Computed values

Formula & Symmetry & Method & Result \\
\hline
Cd4Mg3SeTe6 & #160 & PET-MAD-S 1.6 (machine-learned potential) & C44 10.49 GPa \\
La2ScAlO6 & #148 & SevenNet-l3i5+D3(BJ) (machine-learned potential) & C44 64.78 GPa \\
ZrSi & #225 & rVV10 & C44 23.05 GPa \\
Th5Sn3 & #193 & PBEsol & C44 30.59 GPa; Poisson's ratio (Voigt–Reuss–Hill average) 0.294; longitudinal wave velocity of the polycrystalline aggregate 3.459 km s⁻¹; S-wave velocity of the polycrystalline material 1.867 km s⁻¹; Debye temperature ΘD from the average sound velocity 199.8 K \\